Computed values

At the EV93 level, a (101)-oriented AuCuIn<sub>4</sub> surface (space group P4/mmm) (film thickness 7.4 Å) (remark: doubtful) shows a density of states within about 0.2 eV of the Fermi energy of 0.489 states/eV per atom.
According to r2SCAN+D3(BJ), NbV<sub>3</sub>O<sub>10</sub> (space group Pm) has a formation energy of -2.56 eV/atom.
At the DFT-r2SCAN level, a neutral Ag antisite on the Cl site (Ag<sub>Cl</sub>) (site 2 of 2) in Ag<sub>2</sub>PbSnCl<sub>6</sub> (space group R3) (supercell size: 30 atoms) shows an average outward breathing displacement of the defect's nearest neighbours of -0.554 angstrom and a max. displacement of host atoms of 1.551 angstrom.
According to DFT-PBEsol, a neutral Ta vacancy (V<sub>Ta</sub>) in TaNbCo<sub>4</sub> (space group P-6m2) (36 atoms per supercell, pure elements as reference) has an E<sub>f</sub> of 2.60 eV.